With DFT (r2SCAN), we obtain for Cu$_3$Sn (space group I4/mmm) a Fermi-level density of states g(E$_F$) in the presence of SOC of 0.22 per eV per atom.
Calculations on Ca$_2$IrCuAl$_4$ (space group Amm2) with DFT (r2SCAN) yield an interband contribution to ε$_2$ at 0.5 eV of 87, an interband contribution to ε$_2$ at 0.75 eV of 51, an interband contribution to ε$_2$ at 1 eV of 29, an interband contribution to ε$_2$ at 1.25 eV of 21, an interband contribution to ε$_2$ at 1.5 eV of 18 and an interband contribution to ε$_2$ at 2 eV of 12.
With r²SCAN+rVV10, we obtain for LaAg3(CN)6·3H2O (space group P63/mcm) a computed minimum direct band gap of 2.46 eV.
Calculations on TiV5Mn4 (space group P4/mmm) with DFT (r2SCAN) yield a total magnetic moment per atom of 0.1 μB per atom.
Calculations on Rb$_2$NiAuO$_4$ (space group Cm) with r²SCAN+U yield a T$_{MFA}$ of 9.3 K, a Weiss temperature θ$_W$ of -9.3 K, a magnon bandwidth of 4.8 meV and a spin-wave velocity v$_{sw}$ (maximum) of 4.1 km s⁻¹.
With DFT (r2SCAN), we obtain for Fe$_6$Zn$_2$Al (space group C2/m) an average net Bader charge per Fe atom of -0.20 e, an average net Bader charge per Zn atom of -0.08 e and an average net Bader charge per Al atom of 1.34 e.
Calculations on FrAgGeF$_6$ (space group P312) with r²SCAN shifted to the HSE06 gap yield an E$_{onset}$ (direct absorption, α = 1/μm) of 7.46 eV, a computed absorption onset relative to the band gap of 2.50 eV, an E$_{onset}$ (direct absorption, α = 10/μm) of 8.30 eV, a direct contribution to the absorption coefficient at 589 nm of 0.00 per μm and a photovoltaic efficiency limit of a 0.5 μm film from direct optical transitions of 0.0 %.
With r²SCAN+rVV10, we obtain for C$_{16}$H$_{17}$IN$_2$O$_3$ (space group P-1) a nitrogen 2p occupation number per atom of 3.6, a normalized first moment of the occupied N 2p projected density of states about the VBM of -4.89 eV, an iodine 5p occupation number per atom of 4.9 and a normalized first moment of the occupied I 5p projected density of states about the VBM of -1.53 eV.
With r²SCAN+rVV10, we obtain for C$_9$H$_{25}$IN$_3$NaO (space group C2/m) a V$_{zz}$ at the Na nucleus of 1.09 ×10²¹ V/m², an EFG asymmetry (Na) of 0.53, a magnitude of e²qQ/h at the Na site of 2.75 MHz, a max. NQR freq. (Na) of 1.44 MHz, a V$_{zz}$ at the O nucleus of -13.6 ×10²¹ V/m² and an EFG asymmetry (O) of 0.81.
Calculations on La$_2$BiTe (space group R-3m) with r²SCAN+rVV10 (remark: metallic, and in good metals electrons carry most of the heat) yield a B/G ratio of 1.87, a longitudinal sound velocity of 3.65 km s⁻¹, a speed of sound (transverse waves) of 2.04 km s⁻¹, a mean sound speed of 2.27 km s⁻¹, a Debye characteristic temperature of 207 K and a theoretical minimum κ$_L$ of 0.40 W/mK.
With DFT (r2SCAN), we obtain for LiIrSb (space group P4/nmm) a plasma energy of 4.13 eV, a v$_F$,rms of 5.04 ×10⁵ m/s, a product of resistivity and mean free path of 15.5 ×10⁻¹⁶ Ω m², a lowest free-carrier plasma energy of 3.19 eV, a Drude plasma energy (maximum over directions) of 4.53 eV and a product of bulk resistivity and mean free path (ρ$_{0λ}$) along the optimal axis of 13.3 ×10⁻¹⁶ Ω m².
With DFT (r2SCAN), we obtain for Sr2Ag4Zn3Sn (space group P-4m2) an ε$_1$ at 633 nm of -20 and an imaginary permittivity ε″ at 633 nm of 14.